DFT results

Compound	Symmetry	Case	Theory	Remark	Result
NbCoGe	F-43m	-	r²SCAN	-	electron effective mass m* 1.67 m₀
Hf$_{3}$Zr$_{2}$Se$_{7}$Te$_{3}$	P3m1	substitutional I on the Se site (I$_\text{Se}$) (site 6 of 7), site fraction 1/21	rev-vdW-DF2	doubtful: it includes the strain energy of another functional's geometry	energy of substitution 0.50 eV
MgAl2O4	Cmcm	P substituting for O (next to 2 Al and 2 Mg), 1 in 40	vdW-DF-cx	doubtful: it includes the strain energy of another functional's geometry	energy of substitution 9.68 eV
Sc6BiSe3	P21/m	-	PET-OMat-S (machine-learned potential)	without LO-TO splitting	maximum zone-center phonon frequency (no LO-TO splitting) 282 cm^-1
Al$_{3}$As$_{2}$Sb	P1	neutral vacancy on the As sublattice (V$_\text{As}$) (site 1 of 4), 24-atom cell, μ$_{i}$ = μ$_{i}$(pure element)	SOGGA	-	formation energy E$_{f}$ 3.39 eV
La$_{2}$Ni$_{4}$SbAs$_{3}$	P-4m2	substitutional Pb on the Sb site (Pb$_\text{Sb}$), site fraction 1/4	r2SCAN+SOC	-	near-Fermi-level density of states (DOS, window half-width ≈ 0.4 eV) 0.539 states/eV per atom
Mg$_{14}$InBi	P-6m2	substitutional Ag on the Mg site (Ag$_\text{Mg}$) (next to 1 Bi, 1 In and 10 Mg), site fraction 1/42	r2SCAN+rVV10	doubtful	near-Fermi-level density of states (DOS, window half-width ≈ 0.4 eV) 0.372 states/eV per atom
TaWSi$_{4}$	P4/mmm	(110) slab, slab thickness = 6.8 Å	PET-OMat-S (machine-learned potential)	-	surface energy γ 2.04 J/m²
ReSeTe	P-1	-	GLLB-SC	-	computed min. direct gap 1.281 eV
CoNi$_{2}$Cu	P4/mmm	substitutional Mn on the Cu site (Mn$_\text{Cu}$), site fraction 1/8	r²SCAN	-	energy of substitution -0.65 eV
BaCo$_{2}$B$_{2}$	I4/mmm	(101) slab, slab thickness = 13.7 Å	HSE06	doubtful: it includes the strain energy of another functional's geometry	surface energy γ 1.71 J/m²
NbNiSi2	P4/nmm	(100) surface, 7.1 Å film	HSE06	-	computed electronic band gap 0.00 eV
TlHfS$_{2}$F	P2$_{1}$/m	-	TM	doubtful: it includes the strain energy of another functional's geometry	ΔH$_{f}$ -1.82 eV/atom
Ti12InSn3	Pmmm	neutral Sn vacancy (site 1 of 2), 32-atom cell	r²SCAN	-	mean radial shift ⟨Δr⟩ of the defect's first neighbours (negative if inward) -0.051 Å; maximum atomic displacement in the host lattice 0.093 Å
CaIn$_{2}$SnO$_{6}$	R3	neutral F interstitial (F$_\text{i}$), 30-atom cell, μ$_{i}$ = μ$_{i}$(pure element)	SevenNet-0+D3(BJ) (machine-learned potential)	-	formation energy E$_{f}$ -0.78 eV
cubic Laves phase TiCo$_{2}$	-	-	N12	-	near-Fermi-level density of states (DOS, window half-width ≈ 0.4 eV) 1.431 states/eV per atom